Simulation summary

Crystal	Space group	Case	Method	Remark	Electron affinity [eV]
MgV2O2F8	C2/m	sheet, 2 layers	r2SCAN+rVV10	-	6.41
CdGaNO(110) surface	#29	8.9-Å-thick slab	SOGGA	-	4.51
Hg₃STe₂(100) surface	#36	20.0-Å-thick slab	DFT-LDA	-	4.84
Ge3Si	Pmm2	(010) surface, 19.5 Å film, hydrogen-capped	vdW-DF3-opt2	-	4.18
KRhF₆(11-20) surface	#166	3.8-Å-thick slab	HSE06 hybrid DFT	doubtful: this k-mesh is coarse for a metal	7.57
ordered Cd₀.₆Hg₀.₄S₀.₈Se₀.₂(100) surface	#119	4.2-Å-thick slab	HISS	-	3.67
PdGeSe₄	#10	2D form, thickness of 2 layers	rVV10	-	5.55
MgTiN₂(11-20) surface	#166	7.5-Å-thick slab	HISS	-	2.83
ordered GaAs₀.₅Sb₀.₅(100) surface	#4	7.6-Å-thick slab	BEEF-vdW	-	4.34
SrSnTeO6	P312	(11-20) surface, 5.3 Å film	HSE06 hybrid DFT	-	3.53
CdZn₂O₃(010) surface	#9	5.0-Å-thick slab	GGA-PBEsol	-	4.47
MgZn₂S₂Te(100) surface	#44	4.0-Å-thick slab	r2SCAN meta-GGA	-	3.06
AlOCl (aluminum oxychloride)	#29	2D form, 1L	DFT-LDA	-	3.95
Co₂TeO₃Cl₂	#11	2D form, thickness of 2 layers	r2SCAN+rVV10	-	5.89
ordered In₀.₅Ga₀.₅S₀.₇₅Se₀.₂₅	#8	2D form, thickness of 2 layers	DFT-LDA	doubtful	4.89
Cs₂ThI₆(10-10) surface	#164	7.2-Å-thick slab	SOGGA	-	2.33